{"compound": "monoclinic In3Se2S", "space_group": "Cm, no. 8", "method": "SevenNet-0+D3(BJ) (machine-learned potential)", "G_VRH [GPa]": 13.27, "VRH Young's modulus [GPa]": 35.30}
{"compound": "beta-silicon nitride", "space_group": "P6_3/m, no. 176", "system": "at a pressure of 6 GPa", "method": "GGA-PBEsol", "electron band mass [mₑ]": 0.49, "experiment": "Si3N4 (amorphous): electron mass 0.5 m_e (film, approximate value)"}
{"compound": "trigonal Al2Ge2O5", "space_group": "P-3m1, no. 164", "system": "at the lattice parameters of Sc2Ge2O5", "method": "LDA", "electron band mass [mₑ]": 0.26}
{"compound": "KI", "space_group": "Pm-3m", "system": "+1.6% biaxial strain in the (110) plane", "method": "rSCAN", "hole eff. mass (directional harmonic avg.) [mₑ]": 0.852}
{"compound": "monoclinic Sn2GeSiO8", "space_group": "P2/m, no. 10", "system": "(001) biaxial strain, ε = +4.5%", "method": "HSE06@PBE", "computed electronic band gap [eV]": 2.68}
{"compound": "GeSnI4", "system": "sheet", "method": "PBE+D3(BJ)", "CBM depth below vacuum [eV]": 3.97}
{"compound": "tetragonal WMoGe2Si2", "space_group": "P4mm, no. 99", "method": "GGA-PBE", "near-Fermi-level density of states (DOS, window half-width ≈ 0.2 eV) [states/eV per atom]": 0.147}
{"compound": "hexagonal Fe6GaBi", "space_group": "P-6m2, no. 187", "method": "SevenNet-0 (machine-learned potential)", "remark": "without LO-TO splitting", "highest phonon wavenumber at q = 0 (without LO–TO splitting) [cm-1]": 278}